DFT results

NbMoWCrN2 [P4mm]; SevenNet-l3i5 (machine-learned potential); mixing enthalpy with respect to P4mm NbMo2CrN2 and P4mm NbW2CrN2 6.980 meV atom⁻¹